First-principles data

With r2SCAN, from the Fermi surface, we obtain for FeCoP2 [Pmn2_1] a mean plasma frequency of 3.13 eV.
With r2SCAN, from the Fermi surface, we obtain for tetragonal germanium monophosphide a mean plasma frequency of 8.18 eV.
With r2SCAN+rVV10, from the Fermi surface, we obtain for MgSb2 [Immm] a mean plasma frequency of 5.41 eV.
With r2SCAN, from the Fermi surface, we obtain for U2Ni2In [P4/mbm] a mean plasma frequency of 1.67 eV.
With r2SCAN, from the Fermi surface, we obtain for Mg2IrAg [Fm-3m] a mean plasma frequency of 6.39 eV.
With r2SCAN+rVV10, from the Fermi surface, we obtain for Ag2Te3 [R-3m] a mean plasma frequency of 5.80 eV.
With r2SCAN, from the Fermi surface, we obtain for LiSrO [P4/nmm] a mean plasma frequency of 2.97 eV.
With r2SCAN, from the Fermi surface, we obtain for BaNb4O6 [P4/mmm] a mean plasma frequency of 3.22 eV.
With r2SCAN, from the Fermi surface, we obtain for ReGe2 [C2/m] a mean plasma frequency of 1.81 eV.
Calculations on Cu2In3Ge [P-4m2] with r2SCAN, from the Fermi surface yield a mean plasma frequency of 6.84 eV.
Calculations on Cu2Si2As3P [Pmn2_1] with r2SCAN, from the Fermi surface yield a mean plasma frequency of 3.31 eV.
Calculations on Ba2TiTaO6 [Fm-3m] with r2SCAN, from the Fermi surface yield a mean plasma frequency of 2.70 eV.